Calculated properties

According to scalar-relativistic MP2, an isolated Al⁰–Hf⁰ atom pair (lowest electronic state found, classical scattering by the repulsive part of the potential, by centre-of-mass energy) (remark: not checked against measurements; less sure, as one determinant describes the pair poorly) has a momentum-transfer cross section (at 100 eV) of 3.90 Å², a momentum-transfer cross section (at 300 eV) of 2.32 Å², a momentum-transfer cross section (at 1000 eV) of 1.18 Å² and a momentum-transfer cross section (at 3000 eV) of 0.595 Å².

According to scalar-relativistic Hartree-Fock, an isolated Sb⁰–W⁰ atom pair (lowest electronic state found, classical scattering by the repulsive part of the potential, by centre-of-mass energy) (remark: not checked against measurements) has a momentum-transfer cross section (at 100 eV) of 5.85 Å², a momentum-transfer cross section (at 300 eV) of 3.70 Å², a momentum-transfer cross section (at 1000 eV) of 2.10 Å² and a momentum-transfer cross section (at 3000 eV) of 1.18 Å².

At the scalar-relativistic CCSD(T) level, an isolated pair of neutral Pd and Cs atoms (lowest electronic state found, classical scattering by the repulsive part of the potential, by centre-of-mass energy) (remark: not checked against measurements; less sure, as one determinant describes the pair poorly) shows a momentum-transfer cross section (at 1000 eV) of 2.04 Å² and a momentum-transfer cross section (at 3000 eV) of 1.10 Å².

At the scalar-relativistic LDA level, an isolated F⁰–Hg⁰ atom pair (lowest electronic state found, classical scattering by the repulsive part of the potential, by centre-of-mass energy) (remark: not checked against measurements) shows a momentum-transfer cross section (at 100 eV) of 3.32 Å², a momentum-transfer cross section (at 300 eV) of 2.03 Å², a momentum-transfer cross section (at 1000 eV) of 1.06 Å² and a momentum-transfer cross section (at 3000 eV) of 0.518 Å².

According to scalar-relativistic Hartree-Fock, an isolated pair of neutral B and Ga atoms (lowest electronic state found, classical scattering by the repulsive part of the potential, by centre-of-mass energy) (remark: not checked against measurements) has a momentum-transfer cross section (at 100 eV) of 2.04 Å², a momentum-transfer cross section (at 300 eV) of 1.08 Å², a momentum-transfer cross section (at 1000 eV) of 0.487 Å² and a momentum-transfer cross section (at 3000 eV) of 0.193 Å².

According to scalar-relativistic r2SCAN, an isolated B⁰–Au⁰ atom pair (lowest electronic state found, classical scattering by the repulsive part of the potential, by centre-of-mass energy) (remark: not checked against measurements) has a momentum-transfer cross section (at 100 eV) of 2.60 Å², a momentum-transfer cross section (at 300 eV) of 1.56 Å², a momentum-transfer cross section (at 1000 eV) of 0.757 Å² and a momentum-transfer cross section (at 3000 eV) of 0.344 Å².

According to scalar-relativistic PBE0, an isolated Y⁰–Tc⁰ atom pair (lowest electronic state found, classical scattering by the repulsive part of the potential, by centre-of-mass energy) (remark: not checked against measurements) has a momentum-transfer cross section (at 100 eV) of 4.47 Å², a momentum-transfer cross section (at 300 eV) of 2.99 Å², a momentum-transfer cross section (at 1000 eV) of 1.71 Å² and a momentum-transfer cross section (at 3000 eV) of 0.889 Å².

According to scalar-relativistic LDA, an isolated Sb⁰–I⁰ atom pair (lowest electronic state found, classical scattering by the repulsive part of the potential, by centre-of-mass energy) (remark: not checked against measurements) has a momentum-transfer cross section (at 100 eV) of 5.91 Å², a momentum-transfer cross section (at 300 eV) of 3.76 Å², a momentum-transfer cross section (at 1000 eV) of 2.13 Å² and a momentum-transfer cross section (at 3000 eV) of 1.13 Å².

According to scalar-relativistic MP2, an isolated pair of neutral Ga and Pb atoms (lowest electronic state found, classical scattering by the repulsive part of the potential, by centre-of-mass energy) (remark: not checked against measurements) has a momentum-transfer cross section (at 100 eV) of 4.83 Å² and a momentum-transfer cross section (at 300 eV) of 3.17 Å².

At the scalar-relativistic LDA level, an isolated Na⁰–Ba⁰ atom pair (lowest electronic state found, classical scattering by the repulsive part of the potential, by centre-of-mass energy) (remark: not checked against measurements) shows a momentum-transfer cross section (at 100 eV) of 3.92 Å², a momentum-transfer cross section (at 300 eV) of 2.23 Å², a momentum-transfer cross section (at 1000 eV) of 1.12 Å² and a momentum-transfer cross section (at 3000 eV) of 0.526 Å².

According to scalar-relativistic PBE0, an isolated Be⁰–Zn⁰ atom pair (lowest electronic state found, classical scattering by the repulsive part of the potential, by centre-of-mass energy) (remark: not checked against measurements) has a momentum-transfer cross section (at 100 eV) of 1.79 Å², a momentum-transfer cross section (at 300 eV) of 0.949 Å², a momentum-transfer cross section (at 1000 eV) of 0.396 Å² and a momentum-transfer cross section (at 3000 eV) of 0.156 Å².

According to scalar-relativistic r2SCAN, an isolated S⁰–Rh⁰ atom pair (lowest electronic state found, classical scattering by the repulsive part of the potential, by centre-of-mass energy) (remark: not checked against measurements) has a momentum-transfer cross section (at 100 eV) of 3.60 Å², a momentum-transfer cross section (at 300 eV) of 2.31 Å², a momentum-transfer cross section (at 1000 eV) of 1.21 Å² and a momentum-transfer cross section (at 3000 eV) of 0.588 Å².

At the scalar-relativistic CCSD(T) level, an isolated Rh⁰–Ta⁰ atom pair (lowest electronic state found, classical scattering by the repulsive part of the potential, by centre-of-mass energy) (remark: not checked against measurements; less sure, as one determinant describes the pair poorly) shows a momentum-transfer cross section (at 100 eV) of 4.69 Å², a momentum-transfer cross section (at 300 eV) of 3.21 Å², a momentum-transfer cross section (at 1000 eV) of 1.93 Å² and a momentum-transfer cross section (at 3000 eV) of 1.09 Å².

At the scalar-relativistic ωB97M-V level, an isolated Rb⁰–Tc⁰ atom pair (lowest electronic state found, classical scattering by the repulsive part of the potential, by centre-of-mass energy) (remark: not checked against measurements) shows a momentum-transfer cross section (at 100 eV) of 4.78 Å², a momentum-transfer cross section (at 300 eV) of 3.05 Å², a momentum-transfer cross section (at 1000 eV) of 1.66 Å² and a momentum-transfer cross section (at 3000 eV) of 0.862 Å².

At the scalar-relativistic r2SCAN level, an isolated pair of neutral Sr and Re atoms (lowest electronic state found, classical scattering by the repulsive part of the potential, by centre-of-mass energy) (remark: not checked against measurements) shows a momentum-transfer cross section (at 100 eV) of 4.97 Å², a momentum-transfer cross section (at 300 eV) of 3.25 Å², a momentum-transfer cross section (at 1000 eV) of 1.87 Å² and a momentum-transfer cross section (at 3000 eV) of 1.03 Å².

According to scalar-relativistic PBE0, an isolated Sc⁰–As⁰ atom pair (lowest electronic state found, classical scattering by the repulsive part of the potential, by centre-of-mass energy) (remark: not checked against measurements) has a momentum-transfer cross section (at 100 eV) of 3.86 Å², a momentum-transfer cross section (at 300 eV) of 2.30 Å², a momentum-transfer cross section (at 1000 eV) of 1.14 Å² and a momentum-transfer cross section (at 3000 eV) of 0.567 Å².

At the scalar-relativistic Hartree-Fock level, an isolated Pd⁰–I⁰ atom pair (lowest electronic state found, classical scattering by the repulsive part of the potential, by centre-of-mass energy) (remark: not checked against measurements) shows a momentum-transfer cross section (at 100 eV) of 5.41 Å², a momentum-transfer cross section (at 300 eV) of 3.57 Å², a momentum-transfer cross section (at 1000 eV) of 2.02 Å² and a momentum-transfer cross section (at 3000 eV) of 1.09 Å².

According to scalar-relativistic r2SCAN, an isolated pair of neutral Cl and La atoms (lowest electronic state found, classical scattering by the repulsive part of the potential, by centre-of-mass energy) (remark: not checked against measurements) has a momentum-transfer cross section (at 100 eV) of 4.72 Å², a momentum-transfer cross section (at 300 eV) of 2.83 Å², a momentum-transfer cross section (at 1000 eV) of 1.39 Å² and a momentum-transfer cross section (at 3000 eV) of 0.679 Å².

At the scalar-relativistic CCSD(T) level, an isolated Li⁰–Lu⁰ atom pair (lowest electronic state found, classical scattering by the repulsive part of the potential, by centre-of-mass energy) (remark: not checked against measurements) shows a momentum-transfer cross section (at 100 eV) of 2.13 Å², a momentum-transfer cross section (at 300 eV) of 1.11 Å², a momentum-transfer cross section (at 1000 eV) of 0.500 Å² and a momentum-transfer cross section (at 3000 eV) of 0.212 Å².

At the scalar-relativistic Hartree-Fock level, an isolated F⁰–Cr⁰ atom pair (lowest electronic state found, classical scattering by the repulsive part of the potential, by centre-of-mass energy) (remark: not checked against measurements) shows a momentum-transfer cross section (at 100 eV) of 2.25 Å², a momentum-transfer cross section (at 300 eV) of 1.25 Å², a momentum-transfer cross section (at 1000 eV) of 0.620 Å² and a momentum-transfer cross section (at 3000 eV) of 0.266 Å².

According to scalar-relativistic CCSD(T), an isolated Ti⁰–Sn⁰ atom pair (lowest electronic state found, classical scattering by the repulsive part of the potential, by centre-of-mass energy) (remark: not checked against measurements; less sure, as one determinant describes the pair poorly) has a momentum-transfer cross section (at 100 eV) of 4.61 Å², a momentum-transfer cross section (at 300 eV) of 2.76 Å², a momentum-transfer cross section (at 1000 eV) of 1.43 Å² and a momentum-transfer cross section (at 3000 eV) of 0.735 Å².

According to scalar-relativistic ωB97M-V, an isolated B⁰–S⁰ atom pair (lowest electronic state found, classical scattering by the repulsive part of the potential, by centre-of-mass energy) (remark: not checked against measurements) has a momentum-transfer cross section (at 100 eV) of 1.87 Å², a momentum-transfer cross section (at 300 eV) of 0.906 Å², a momentum-transfer cross section (at 1000 eV) of 0.364 Å² and a momentum-transfer cross section (at 3000 eV) of 0.130 Å².

According to scalar-relativistic PBE0, an isolated pair of neutral Be and Ga atoms (lowest electronic state found, classical scattering by the repulsive part of the potential, by centre-of-mass energy) (remark: not checked against measurements) has a momentum-transfer cross section (at 100 eV) of 1.87 Å², a momentum-transfer cross section (at 300 eV) of 0.981 Å², a momentum-transfer cross section (at 1000 eV) of 0.410 Å² and a momentum-transfer cross section (at 3000 eV) of 0.160 Å².

According to scalar-relativistic LDA, an isolated pair of neutral C and Ta atoms (lowest electronic state found, classical scattering by the repulsive part of the potential, by centre-of-mass energy) (remark: not checked against measurements) has a momentum-transfer cross section (at 100 eV) of 2.53 Å², a momentum-transfer cross section (at 300 eV) of 1.55 Å², a momentum-transfer cross section (at 1000 eV) of 0.778 Å² and a momentum-transfer cross section (at 3000 eV) of 0.365 Å².